Computed values

crystal, space group, theory, result
tetragonal FeBe12, "I4/mmm, #139", PBEsol, bulk modulus K 135 GPa
cubic Sc3Se3S, "I4_132, #214", r2SCAN, E_f -2.00 eV atom⁻¹
tetragonal LiGe, "I4_1/a, #88", r2SCAN+rVV10, bulk modulus K 46 GPa
monoclinic Mg2HgTe3, "Cc, #9", r2SCAN, electronic contribution to the dielectric constant from r2SCAN 6.59